Computed values

According to time-dependent LDA, BaP4S (space group P21/m) has a main EELS peak energy (TDDFT) of 19.6 eV.